Simulation summary

Q: What does DD-RSH-CAM give for Ag on Al's site in α-Al2O3 (space group R-3c)?
A: The r_min(Ag–O), charge state q = -1 is 2.01 Å, the Δr(Ag) from the lattice site, q = -1 is 0.16 Å, the r_min(Ag–O), charge state q = -2 is 2.07 Å and the Δr(Ag) from the lattice site, q = -2 is 0.50 Å.

Task: estimate the r²SCAN result for interstitial Ag in alpha-quartz SiO2 (space group P3221).
Answer: r_min(Ag–O), charge state q = +2 2.09 Å, r_min(Ag–O), charge state q = +1 2.24 Å and r_min(Ag–Si), charge state q = -1 2.38 Å

Task: estimate the r²SCAN result for interstitial Ag in monoclinic HfO2 (space group P21/c).
Answer: r_min(Ag–O), charge state q = +3 1.98 Å and r_min(Ag–O), charge state q = -1 2.13 Å

Q: What does r²SCAN give for Ag at an interstitial site in B-ditantalum pentoxide?
A: The r_min(Ag–O), charge state q = +5 is 1.96 Å, the r_min(Ag–O), charge state q = +4 is 1.98 Å, the r_min(Ag–O), charge state q = +2 is 2.05 Å and the r_min(Ag–O), charge state q = +1 is 2.09 Å.

Q: What does DD-RSH-CAM give for Ag on the In site in bixbyite diindium trioxide (space group Ia-3) (24d site, 6-fold O coordination, mean distance 2.19 Å)?
A: The r_min(Ag–O), charge state q = +2 is 1.96 Å, the Δr(Ag) from the lattice site, q = +2 is 0.15 Å, the r_min(Ag–O), charge state q = +1 is 1.97 Å, the Δr(Ag) from the lattice site, q = +1 is 0.15 Å, the r_min(Ag–O), charge state q = 0 is 1.97 Å and the Δr(Ag) from the lattice site, q = 0 is 0.16 Å.

Task: estimate the DD-RSH-CAM result for Ag on the Zr site in m-zirconium(IV) oxide.
Answer: r_min(Ag–O), charge state q = -2 2.07 Å, Δr(Ag) from the lattice site, q = -2 0.52 Å, r_min(Ag–O), charge state q = -3 2.27 Å and Δr(Ag) from the lattice site, q = -3 0.12 Å

Q: What does HSE06 give for Ag on Mg's site in MgO (space group Fm-3m) (remark: this charge state isn't settled)?
A: The r_min(Ag–O), charge state q = +2 is 2.01 Å, the Δr(Ag) from the lattice site, q = +2 is 0.00 Å, the r_min(Ag–O), charge state q = +1 is 2.15 Å, the Δr(Ag) from the lattice site, q = +1 is 0.00 Å, the r_min(Ag–O), charge state q = 0 is 2.16 Å and the Δr(Ag) from the lattice site, q = 0 is 0.00 Å.

Q: What does HSE06 give for Ag on the Ga site in monoclinic gallium sesquioxide (4i lattice site, nearest-neighbour shell of 6 O atoms, mean separation 2.00 Å) (remark: this charge state isn't settled)?
A: The r_min(Ag–O), charge state q = +2 is 1.97 Å, the Δr(Ag) from the lattice site, q = +2 is 0.07 Å, the r_min(Ag–O), charge state q = +1 is 1.97 Å, the Δr(Ag) from the lattice site, q = +1 is 0.04 Å, the r_min(Ag–O), charge state q = 0 is 2.07 Å and the Δr(Ag) from the lattice site, q = 0 is 0.02 Å.

Task: estimate the DD-RSH-CAM result for Ag on the La site in hexagonal lanthanum sesquioxide (space group P-3m1) (remark: this charge state isn't settled).
Answer: r_min(Ag–O), charge state q = +4 1.96 Å, Δr(Ag) from the lattice site, q = +4 0.84 Å, r_min(Ag–O), charge state q = +3 1.96 Å and Δr(Ag) from the lattice site, q = +3 1.07 Å